the cubic Pb(111)/hexagonal V<sub>2</sub>GaC(0001) interface, coincidence cell 2 was studied in r²SCAN+rVV10, where its ideal work of separation equals 2.79 J/m2, its minimum interfacial distance equals 2.71 Å and its work function difference (film minus the substrate) equals -0.955 eV.

Within HSE06+SOC, the Ge–In<sub>0.375</sub>Al<sub>0.25</sub>Ga<sub>0.375</sub>As<sub>0.25</sub>P<sub>0.75</sub> heterointerface (substrate: Ge(110)) is found to have a valence-band edge of the first layer above that of the second layer of 1.02 eV, a calculated energy gap of the first layer of 0.716 eV and a calculated energy gap of the second layer of 2.04 eV.

Within r2SCAN, a BiY/amorphous SiO<sub>2</sub> gate stack (remark: a learned potential made the glass) is found to have an effective gate work function φ<sub>m</sub>,eff of 3.43 eV, an electrode work function (WF) after interface cleavage of 3.29 eV and a work per unit area to separate the interface without relaxation of 0.767 J/m2.

I4/mmm Mn2Au(110) on F-43m InP(111)B was studied in r²SCAN+rVV10 (remark: this method failed a lab check: work of separation), where its ideal work of separation equals 2.09 J/m2.